First-principles data

OCH3-terminated α-cristobalite SiO2(101) (4.9 OCH3/nm²), reaction OMe* + SiMe3(NMe2) → NMe2* + SiMe3(OMe) (SiMe3(NMe2) = (dimethylamino)trimethylsilane), 1.63 nm² supercell, gas pressure 10 Pa / transition-state theory on ωB97M-V//r²SCAN+rVV10 (remark: r2SCAN+rVV10 missed its lab check on sticking probabilities; a lower, reacted state exists) / Ea(from adsorbed state, 250 °C) in the Arrhenius rate law: 1.68 eV / log10 of the rate constant from the adsorbed state in s⁻¹ at 250 °C: -7.4 / log10 of the rate constant of the reverse reaction in s⁻¹ at 250 °C: -7.2 / log10 γ (γ = reaction probability per collision) at 250 °C: -20.8
Cu2O(100) with 5.6 bridging OH per nm² (a model of copper's native oxide), reaction O-H* + Mo(NMe2)4 → O-Mo(NMe2)3* + HNMe2 (Mo(NMe2)4 = tetrakis(dimethylamido)molybdenum), 1.43 nm² cell, gas at 10 Pa / transition-state theory on optB88-vdW//r²SCAN+rVV10 (remark: r2SCAN+rVV10 missed its lab check on sticking probabilities) / Ea(from adsorbed state, 250 °C) in the Arrhenius rate law: 0.38 eV / log10 of the rate constant from the adsorbed state in s⁻¹ at 250 °C: 7.1 / log10 of the rate constant of the reverse reaction in s⁻¹ at 250 °C: 4.1 / log10 γ (γ = reaction probability per collision) at 250 °C: -0.8
pristine TiN(100), reaction [C6H13S]* + MoO2Cl2 → Cl* + [C6H13S]MoO2Cl at a full inhibitor layer of hexanethiol (bound by HexSH → C6H13S* + ½ H2; 5.6 per nm²), 1.78 nm² supercell, gas pressure 10 Pa / transition-state theory on r²SCAN+rVV10 (remark: not checked against measurements; from a constrained structure, not a true saddle; its electronic state is in doubt; the top may be a constrained point on the way into the layer; with estimated vibrations) / Ea(from adsorbed state, 400 °C) in the Arrhenius rate law: 1.94 eV / log10 of the attempt frequency for reaction from the adsorbed state in s⁻¹ at 400 °C: 12.0 / log10 of the rate constant from the adsorbed state in s⁻¹ at 400 °C: -2.5
clean (0001) surface of ruthenium, reaction Hf(NMe2)4 → C8H23HfN4* + H* (by C-H scission; Hf(NMe2)4 = tetrakis(dimethylamido)hafnium) at a full inhibitor layer of N,N-dimethylaniline (bound by PhNMe2 → C8H10N* + ½ H2; 1.9 per nm²), less one molecule per cell,, 1.57 nm² supercell, gas pressure 10 Pa / transition-state theory on r²SCAN+rVV10 (remark: not checked against measurements; with estimated vibrations) / Ea(from adsorbed state, 250 °C) in the Arrhenius rate law: 0.37 eV / log10 of the attempt frequency for reaction from the adsorbed state in s⁻¹ at 250 °C: 13.1 / log10 of the rate constant from the adsorbed state in s⁻¹ at 250 °C: 9.5 / log10 of the rate constant of the reverse reaction in s⁻¹ at 250 °C: 6.4 / log10 γ (γ = reaction probability per collision) at 250 °C: 0.0
amorphous Si3N4 with 4.3 NH2 and 4.3 NH per nm², reaction N-H* + RuCp2 → N-Ru(C5H5)* + CpH (RuCp2 = bis(cyclopentadienyl)ruthenium), 1.16 nm² cell, gas at 10 Pa / transition-state theory on optB88-vdW//r²SCAN+rVV10 (remark: r2SCAN+rVV10 missed its lab check on sticking probabilities; its edge-sharing tetrahedra may be unusually reactive; one patch of a glass that a learned potential made; the slab has a lower form) / Ea(from adsorbed state, 250 °C) in the Arrhenius rate law: 2.23 eV / log10 of the rate constant from the adsorbed state in s⁻¹ at 250 °C: -9.5 / log10 of the rate constant of the reverse reaction in s⁻¹ at 250 °C: 7.4 / log10 γ (γ = reaction probability per collision) at 250 °C: -18.5
amorphous Al2O3 with 7.2 OH/nm², reaction C6H5S* + H2 → PhSH + H* at a full inhibitor layer of benzenethiol (bound by PhSH + OH* → C6H5S* + H2O; 2.7 per nm²), 1.11 nm² supercell, gas pressure 10 Pa / transition-state theory on r²SCAN+rVV10 (remark: this method missed its lab check on layers' densities and losses; a higher saddle may lie on the way; includes a surface proton's move; one patch of a glass that a learned potential made; other bonds change too; the reference surface relaxed to a lower form; the slab has a lower form) / Ea(from adsorbed state, 250 °C) in the Arrhenius rate law: 1.24 eV / log10 of the attempt frequency for reaction from the adsorbed state in s⁻¹ at 250 °C: 11.1 / log10 of the rate constant from the adsorbed state in s⁻¹ at 250 °C: -0.9
clean (110) surface of tungsten, reaction Ru(tmm)(CO)3 → C7H5O3Ru* + H* (by C-H scission; Ru(tmm)(CO)3 = tricarbonyl(trimethylenemethane)ruthenium) at a full inhibitor layer of butylphosphonic acid (bound by BuPO3H2 → PC4H10O3* + ½ H2; 5.4 per nm²), 1.48 nm² supercell, gas pressure 10 Pa / transition-state theory on r²SCAN+rVV10 (remark: not checked against measurements; from a constrained structure, not a true saddle; the inhibitors move aside, over an unknown barrier; with estimated vibrations) / Ea(from adsorbed state, 250 °C) in the Arrhenius rate law: 4.64 eV / log10 of the attempt frequency for reaction from the adsorbed state in s⁻¹ at 250 °C: 10.3 / log10 of the rate constant from the adsorbed state in s⁻¹ at 250 °C: -34.4 / log10 γ (γ = reaction probability per collision) at 250 °C: -48.4
hydroxylated monoclinic ZrO2(-111), with 4.5 bridging OH per nm², carrying the product of O-H* + Ru(EtCp)2 → O-Ru(EtCp)* + EtCpH, reaction Ru(EtCp)* + H2 → RuH* + EtCpH, 1.33 nm² supercell, gas pressure 10 Pa / transition-state theory on ωB97M-V//r²SCAN+rVV10 (remark: not checked against measurements; a lower path may exist; the precursor's own reaction is doubtful) / Ea(from adsorbed state, 250 °C) in the Arrhenius rate law: 1.53 eV / log10 of the rate constant from the adsorbed state in s⁻¹ at 250 °C: -1.8 / log10 of the rate constant of the reverse reaction in s⁻¹ at 250 °C: 2.1 / log10(r_fwd / s⁻¹) per site at 250 °C, reverse reaction neglected: -10.8
amorphous HfO2 with 6.7 OH per nm², reaction O-H* + Ru(tmm)(CO)3 → O-Ru(CO)3(tmm·H)* (Ru(tmm)(CO)3 = tricarbonyl(trimethylenemethane)ruthenium), 1.19 nm² cell, gas at 10 Pa / transition-state theory on optB88-vdW//r²SCAN+rVV10 (remark: r2SCAN+rVV10 missed its lab check on sticking probabilities; one patch of a glass that a learned potential made) / Ea(from adsorbed state, 250 °C) in the Arrhenius rate law: 1.17 eV / log10 of the rate constant from the adsorbed state in s⁻¹ at 250 °C: 0.1 / log10 of the rate constant of the reverse reaction in s⁻¹ at 250 °C: 4.0 / log10(r_fwd / s⁻¹) per site at 250 °C, reverse reaction neglected: -4.6
H-passivated Si(110) with a single H bonded to every outermost Si atom, reaction Si-H* + MoO2Cl2 → Si-MoO2Cl* + HCl, 1.25 nm² supercell, gas pressure 10 Pa / transition-state theory on optB88-vdW//r²SCAN+rVV10 (remark: r2SCAN+rVV10 missed its lab check on sticking probabilities; a higher saddle may lie on the way; a spin crossing wasn't calculated; from a constrained structure, not a true saddle; with estimated vibrations) / Ea(from adsorbed state, 250 °C) in the Arrhenius rate law: 0.98 eV / log10 of the rate constant from the adsorbed state in s⁻¹ at 250 °C: 2.4 / log10 γ (γ = reaction probability per collision) at 250 °C: -10.6
clean (110) surface of molybdenum, reaction [O]* + MoCl5 → Cl* + [O]MoCl4 at a full inhibitor layer of butanoic acid (bound by nPrCOOH → C4H7O* + O* + ½ H2; 3.9 per nm²), 1.54 nm² supercell, gas pressure 10 Pa / transition-state theory on r²SCAN+rVV10 (remark: not checked against measurements; the adsorbed precursor is ionized, so this holds only at about one per cell; with estimated vibrations) / Ea(from adsorbed state, 400 °C) in the Arrhenius rate law: 0.66 eV / log10 of the attempt frequency for reaction from the adsorbed state in s⁻¹ at 400 °C: 12.0 / log10 of the rate constant from the adsorbed state in s⁻¹ at 400 °C: 7.0
amorphous TiO2 with 4.1 OH per nm², reaction C5H7O2* + H2O → Hacac + OH* at a full inhibitor layer of acetylacetone (enol) (bound by Hacac + OH* → C5H7O2* + H2O; 2.0 per nm²), 1.46 nm² cell, gas at 10 Pa / transition-state theory on rev-vdW-DF2//r²SCAN+rVV10 (remark: r2SCAN+rVV10 missed its lab check on layers' densities and losses; one patch of a glass that a learned potential made) / Ea(from adsorbed state, 250 °C) in the Arrhenius rate law: 0.69 eV / log10 of the rate constant from the adsorbed state in s⁻¹ at 250 °C: 5.4 / log10 of the rate constant of the reverse reaction in s⁻¹ at 250 °C: 11.8 / log10 γ (γ = reaction probability per collision) at 250 °C: -5.1
clean (111) surface of copper, reaction SiMe3(OMe) → C4H11OSi* + H* (by C-H scission; SiMe3(OMe) = methoxytrimethylsilane), 0.88 nm² supercell, gas pressure 10 Pa / transition-state theory on optB88-vdW//r²SCAN+rVV10 (remark: r2SCAN+rVV10 missed its lab check on sticking probabilities) / Ea(from adsorbed state, 250 °C) in the Arrhenius rate law: 1.27 eV / log10 of the rate constant from the adsorbed state in s⁻¹ at 250 °C: 0.1 / log10 of the rate constant of the reverse reaction in s⁻¹ at 250 °C: 6.9 / log10 γ (γ = reaction probability per collision) at 250 °C: -12.1
amorphous Si2N2O with surface coverages of 1.7 nm⁻² for NH2, 3.4 nm⁻² for OH and 3.4 nm⁻² for NH, reaction Mo(CO)6 → Mo(CO)5* + CO, 1.18 nm² supercell, gas pressure 10 Pa / transition-state theory on r²SCAN+rVV10 (remark: this method missed its lab check on sticking probabilities; its edge-sharing tetrahedra may be unusually reactive; one patch of a glass that a learned potential made; the slab has a lower form) / Ea(from adsorbed state, 250 °C) in the Arrhenius rate law: 1.18 eV / log10 of the attempt frequency for reaction from the adsorbed state in s⁻¹ at 250 °C: 13.1 / log10 of the rate constant from the adsorbed state in s⁻¹ at 250 °C: 1.7 / log10 of the rate constant of the reverse reaction in s⁻¹ at 250 °C: 8.4 / log10 γ (γ = reaction probability per collision) at 250 °C: -10.2
amorphous InGaZnO4 with 6.9 OH/nm², reaction OH* + aniline → NHPh* + H2O, 1.16 nm² supercell, gas pressure 10 Pa / transition-state theory on rev-vdW-DF2//r²SCAN+rVV10 (remark: this method missed its lab check on sticking probabilities; one patch of a glass that a learned potential made; the slab has a lower form) / Ea(from adsorbed state, 250 °C) in the Arrhenius rate law: 0.56 eV / log10 of the rate constant from the adsorbed state in s⁻¹ at 250 °C: 8.0 / log10 of the rate constant of the reverse reaction in s⁻¹ at 250 °C: 12.0 / log10 γ (γ = reaction probability per collision) at 250 °C: -4.9
clean (0001) surface of cobalt, reaction HfCl4 → HfCl3* + Cl* at a full inhibitor layer of (dimethylamino)trimethylsilane (bound by SiMe3(NMe2) → SiC5H14N* + ½ H2; 2.0 per nm²), less one molecule per cell,, 1.47 nm² supercell, gas pressure 10 Pa / transition-state theory on rev-vdW-DF2//r²SCAN+rVV10 (remark: not checked against measurements; from a constrained structure, not a true saddle; with estimated vibrations) / Ea(from adsorbed state, 250 °C) in the Arrhenius rate law: 0.16 eV / log10 of the rate constant from the adsorbed state in s⁻¹ at 250 °C: 11.5 / log10 of the rate constant of the reverse reaction in s⁻¹ at 250 °C: 12.0 / log10(r_fwd / s⁻¹) per site at 250 °C, reverse reaction neglected: 4.1
amorphous Ta2O5 with 4.7 OH/nm², reaction O-H* + HfCl4 → O-HfCl3* + HCl at a full inhibitor layer of butanethiol (bound by BuSH + OH* → C4H9S* + H2O; 3.1 per nm²), less one molecule per cell,, 1.27 nm² supercell, gas pressure 10 Pa / transition-state theory on rev-vdW-DF2//r²SCAN+rVV10 (remark: not checked against measurements; an unconfirmed saddle; one patch of a glass that a learned potential made; the slab has a lower form; with estimated vibrations) / Ea(from adsorbed state, 250 °C) in the Arrhenius rate law: 0.71 eV / log10 of the rate constant from the adsorbed state in s⁻¹ at 250 °C: 6.3 / log10 of the rate constant of the reverse reaction in s⁻¹ at 250 °C: 12.3 / log10 γ (γ = reaction probability per collision) at 250 °C: 0.0